Calculated properties

* cubic Co7Si16Sb (Fm-3m), (331) face, without spin polarization: r2SCAN specific surface energy 1.32 J/m²
* rhombohedral VBi6O12 (R-3), (14-50) face: r2SCAN (remark: perhaps lowered by a distortion) specific surface energy 0.23 J/m²
* tetragonal Ru2ULa2 (P4/mbm): r2SCAN ρ 10.29 g/cc, energy relative to competing phases 144 meV/atom, cohesive energy per atom 5.42 eV per atom, density of states at the Fermi energy 0.89 per eV per atom
* tetragonal Cu2LiSbS4 (I-42m): r2SCAN E_f -0.54 eV per atom
* Nb6ReAu (Pm-3), (100) surface: r2SCAN specific surface energy 2.57 J/m²
* CuMg5O6 (C2/m), (10-1) surface: r2SCAN specific surface energy 0.87 J/m²
* Cu3TaTeSe2S (Cm): HSE06+D3 computed lowest direct bandgap 2.73 eV, bandgap calculated with spin–orbit coupling (SOC) 2.04 eV, ρ 6.53 g/cc, energy relative to competing phases 47 meV/atom
* tetragonal Pd2MgLa2 (P4/mbm): r2SCAN modulus of rigidity 23 GPa, E-modulus 61 GPa
* sillenite-type Bi12SiO20, neutral O vacancy (VO), O-rich regime: r2SCAN defect formation energy 3.28 eV
* hexagonal MoCaN2 (P63/mmc), without spin polarization: r2SCAN E_f -1.09 eV per atom
* orthorhombic MgCu2SiTeSe3 (Pmn21): r2SCAN+rVV10 modulus of rigidity 23 GPa, E-modulus 62 GPa
* Zr5AlSb3 (P63/mcm), (10-10) surface: RPA, on RPBE's structures RPA adsorption energy of CO -1.75 eV
* triclinic Rh15MnNi8O32 (P1): r2SCAN+U ρ 6.97 g/cc, energy relative to competing phases 51 meV/atom
* orthorhombic PdY3 (Pnma): r2SCAN maximum local moment m_max 0.07 μB, net magnetization 0.07 T, magnitude of the spin polarization at the Fermi level 7 %
* Ta5Au (Cmmm), (010) surface: r2SCAN specific surface energy 2.25 J/m²
* triclinic NiZr4O28P7 (P1), (001) face: r2SCAN (remark: may be polar) specific surface energy 0.81 J/m²
* tetragonal Ga2MgGeN4 (I-42m), Ni interstitial (Ni_{i}): r2SCAN, against HSE06's band edges donor ionization energy ΔE_D from the conduction band edge 1.13 eV, min(E_T − E_V, E_C − E_T) for the deepest defect level 1.20 eV
* tetragonal Au4Tm (I4/m): r2SCAN modulus of rigidity 35 GPa, E-modulus 98 GPa
* monoclinic Sn3Ba2O8 (C2/m): r2SCAN energy of the next band above the CBM at the same k-point, relative to the CBM 3.32 eV, minimum VB1–VB2 splitting over states near the VBM 0.32 eV, lowest hole effective mass in any crystal direction 1.49 m_e, hole effective mass in the heaviest direction 17.07 m_e, energy separation between the VBM and the opposite-spin valence band edge 0.00 eV, energy separation to the next band at the valence band maximum 0.55 eV
* orthorhombic SnRb2O3 (Cmcm): HSE06 computed lowest direct bandgap 3.94 eV, bandgap calculated with spin–orbit coupling (SOC) 3.94 eV, ρ 4.84 g/cc, energy relative to competing phases -39 meV/atom
* monoclinic TaCoCa2O6 (P21/m): r2SCAN+U modulus of rigidity 90 GPa, E-modulus 230 GPa
* tetragonal Ca2Cs3Br7 (I4/mmm): DD-r2SCANH with spin-orbit coupling lowest direct band-to-band transition energy minus band gap in DD-r2SCANH 0.10 eV
* orthorhombic VNb3 (Cmcm), (100) face: r2SCAN specific surface energy 2.19 J/m²
* Na3Fe5O9 (C2/c): r2SCAN+U modulus of rigidity 38 GPa, E-modulus 101 GPa